MACE-MPA-0 (machine-learned potential) run on Y2Rh6BC (Fm-3m) finished: atomic volume = 14.7 Å^3/atom